First-principles data

formula, symmetry, system, method, remark, result
"hydroxylated α-Al2O3(0001), with 15.3 bridging OH per nm²", -, "gain peak (mostly the O-H stretch of hydrogen-bonded OH bonded to two Al; the higher in wavenumber of 2 such) in the infrared difference spectrum (after less before, reacting groups only, field normal to the surface, 20 cm-1 line width) of the step O-H* + SiPh(OMe)3 → O-SiPh(OMe)2* + MeOH, 1.4 nm² cell", r²SCAN+rVV10, such values missed their lab check in r2SCAN+rVV10; the product may have lower forms, harmonic wavenumber 3772 cm-1
Ag diffusion along the Σ3 (112)[1-10] symmetric tilt grain boundary in fcc Rh, -, -, DFT (PBEsol), the same calculation in r2SCAN missed its lab check, energy of the substitutional Ag above the most stable state of Ag there 0.00 eV; energy of the pair of substitutional Ag and a vacancy on Rh sites above the most stable state of Ag there 1.38 eV; energy of the Ag interstitial or interstitialcy above the most stable state of Ag there 2.96 eV
amorphous gallium-zinc oxide (1:2 Ga:Zn), -, "Zn atom (bonded to 3 O and 1 H; to 4 O without the defect; 1.71 Å from the defect) at an O vacancy holding one H (charge +1; as H on metal; the missing O was bonded to 4 Zn; nearest metals Zn at 1.7 Å, Zn at 1.9 Å, Zn at 2.1 Å, Zn at 2.4 Å and Zn at 3.4 Å)", DFT (r2SCAN), such values missed their lab check; a learned potential made the glass, quadrupole coupling C_Q of ⁶⁷Zn 18.7 MHz; field-gradient asymmetry η 0.46
rock salt Al0.67Sc0.33N with C on 4.17% of the anion sites and O on 4.17% of the anion sites, -, "zero pressure, one Al32Sc16C2N44O2 SQS", DFT (r2SCAN), the same calculation in HSE06 missed its lab check, computed band gap (counting any defect levels) 1.6 eV
"Si0.5Ge0.5(100), with OH on each dimer's Si and H on its Ge, on alternate sides of the row", -, "surface O atom (bonded to H and Si, and to Zn of the adsorbate; 0.1 Å below the adsorbate-free surface's top heavy atom) beside reacted ZnEt2 (split into C2H5Zn (on Ge and O) and C2H5 (on Si)), coverage 0.82 per nm²", HSE06 ΔSCF on r²SCAN+rVV10 geometries, "its lab check passed, but had no case like this; one random arrangement of the alloy; other products may be lower", "core-level O 1s binding energy (from the vacuum level of the adsorbate-free surface, calibrated to one measured line) 537.08 eV"
wurtzite AlN, P63mc, "Pt on Al's site, charge 0, spin 3/2, about C3v symmetry, nucleus: Al with 4 N at 1.87 to 1.89 Å, 3.1 Å from the atom with the most spin, mean of 3 alike", DD-PBE0 on HSE06 geometries, -, quadrupole coupling eQVzz/h of ²⁷Al 2.62 MHz; net spin on the atom (in its Voronoi cell) 0.008 electrons
diffusion of the interstitial N along the coincidence interface of Si-terminated NiSi2(111) with N-terminated TiN(111), -, "periodic interface cell with 7:12 surface cells, 10.9° between the lattices, TiN strain -2.8% × -2.8%", RPBE, the same calculation in r2SCAN missed its lab check; an idealized interface, "migration barrier (along [-101]) 1.64 eV; migration barrier (along [1-21]) 1.64 eV; migration barrier in the easiest direction minus the bulk's 1.31 eV; migration barrier in the easiest direction minus the bulk's, plus the segregation energy -0.55 eV"
α-cristobalite SiO2(101) slab bearing 4.9 single silanols (≡Si-OH) per square nanometer of surface, -, "band of the O-H stretch of hydrogen-bonded OH bonded to Si (one mode per cell) at the reacting site after the step O-MoCl3(OH)* + H2O → O-MoCl2(OH)2* + HCl (earlier: MoCl5 binds at O-H and loses Cl as HCl, then H2O replaces the grafted group's Cl with OH, releasing HCl), slab model with a cell area of 1.6 nm²", DFT (PBEsol), the product may have lower forms, mean length of the stretching bonds 0.992 Å